At the DFT-HSE06 level, Rb2PbHg2Te4 (C2/m) shows a calculated energy gap of 1.11 eV.

According to DFT-r2SCAN, Fr5ReO6 (C2/m) has a hole mass mh at 4 degrees from [101] of 3.1 m_0, a hole mass mh at 6 degrees from [10−1] of 14 m_0 and a hole effective mass along the b axis of 18 m_0.

At the DFT-r2SCAN level, TaCrIr2 (P4/mmm) shows a net spin moment of 0.00 μB per atom.

According to DFT-HSE06, Ra2YO3Cl (P4/nmm) has a calculated minimum vertical gap between the valence and conduction bands of 4.88 eV, a calculated band gap including spin-orbit coupling of 4.82 eV and a calculated min. direct gap (incl. SOC) of 4.84 eV.

At the r²SCAN+U level, BaCaNiF7 (P21/c) shows a modulus of the calcium nuclear quadrupole coupling e²Qq/h of 2.93 MHz, a highest nuclear quadrupole resonance frequency of calcium of 0.625 MHz, a principal component of the electric field gradient at the nickel site of -19.6 ×10²¹ V/m², a ηQ(Ni) of 0.31, a modulus of the nickel nuclear quadrupole coupling e²Qq/h of 76.8 MHz and a highest nuclear quadrupole resonance frequency of nickel of 39.0 MHz.

At the DFT-r2SCAN level, Mg3Ge2 (P43212) shows an average partial charge on magnesium by Bader partitioning of 1.53 e and an average partial charge on germanium by Bader partitioning of -2.29 e.

According to r²SCAN+rVV10, C16H10CdN6S2 (P-1) has a hole effective mass at 12° from the c axis of 7.3 m_0 and a hole effective mass at 12 degrees from the direction perpendicular to the bc plane of 14 m_0.

At the DFT-r2SCAN level, Hf2ZrMo (P4/mmm) shows an imaginary dielectric function ε2 (interband only) at 3 eV of 14 and an imaginary dielectric function ε2 (interband only) at 5 eV of 12.